[PBEsol] ordered Mg₀.₂₅Cd₀.₅Zn₀.₂₅S(112̄0) surface [P3m1], thickness t = 4.0 Å: mean NN distance = 2.350 Å, slab thickness between the outermost nuclei = 2.513 Å, shortest nearest-neighbor distance = 2.245 Å